Computed values

[transition-state theory on optB88-vdW//r²SCAN+rVV10] clean W(110), tetrakis(dimethylamido)hafnium adsorbed on a full inhibitor layer of phenylphosphonic acid (bound by PhPO3H2 → PC6H6O3* + ½ H2; 2.0 per nm²), less one molecule per cell,, 1.48 nm² surface unit cell (remark: not checked against measurements; with estimated vibrations): Arrhenius activation energy of molecular desorption (250 °C) = 2.16 eV, log10 of the rate constant of molecular desorption in s⁻¹ (150 °C) = -2.1, log10 of the rate constant of molecular desorption in s⁻¹ (250 °C) = 2.8, log10 of the rate constant of molecular desorption in s⁻¹ (350 °C) = 6.2
[transition-state theory on r²SCAN+rVV10] bare TiN(100) surface, reaction [C2H4S2]H* + MoO2Cl2 → [C2H4S2]MoO2Cl* + HCl at a full inhibitor layer of 1,2-ethanedithiol (bound by ethanedithiol → C2H5S2* + ½ H2; 3.4 per nm²), 1.78 nm² supercell, gas pressure 10 Pa (remark: not checked against measurements; a higher saddle may lie on the way; an unconfirmed saddle; the reference layer relaxed to a lower form; with estimated vibrations): log10 of the net rate per site in s⁻¹, ignoring competing reactions (250 °C) = 1.3, log10 of the net rate per site in s⁻¹, ignoring competing reactions (400 °C) = 4.1, log10 of the net rate per site in s⁻¹, ignoring competing reactions (550 °C) = 4.1
[transition-state theory on optB88-vdW//r²SCAN+rVV10] bare Ru(0001), tris(acetylacetonato)ruthenium adsorbed on a full inhibitor layer of butanethiol (bound by BuSH → C4H9S* + ½ H2; 5.7 per nm²), 1.57 nm² cell (remark: not checked against measurements; with estimated vibrations): log10 of the rate constant of molecular desorption in s⁻¹ (150 °C) = 8.6, log10 of the rate constant of molecular desorption in s⁻¹ (250 °C) = 10.7, log10 of the rate constant of molecular desorption in s⁻¹ (350 °C) = 12.1
[transition-state theory on r²SCAN+rVV10] hydroxylated (-111) surface of monoclinic HfO2 with terminal and bridging OH coverages of 2.3 and 2.3 nm⁻², respectively, reaction O-H* + MoO2Cl2 → O-MoO2Cl* + HCl at a full inhibitor layer of (dimethylamino)trimethylsilane (bound by SiMe3(NMe2) + H* → SiC3H9* + C2H7N; 3.1 per nm²), 1.31 nm² supercell, gas pressure 10 Pa (remark: not checked against measurements; from a constrained structure, not a true saddle; the products lie above the transition state; with estimated vibrations): log10 of the prefactor of the reaction from the adsorbed state in s⁻¹ (400 °C) = 12.4, log10 of the rate constant of the reaction from the adsorbed state in s⁻¹ (400 °C) = 3.7